one adsorbed Zn atom on an Cu(110) substrate
functional: r2SCAN+rVV10
adatom–surface-atom exchange energy: 0.048 eV